Task: estimate the PBEsol result for Fe$_2$Co$_7$Al$_3$ in Immm.
Answer: calculated E$_{gap}$ 0.0 eV